DFT results

PBE gives Zn2Hg2S2TeSe [Pm] an energy of mixing ΔE_mix (reference states: ZnHgSSe and ZnHgSTe, both in space group P3m1) of 1.837 meV/atom.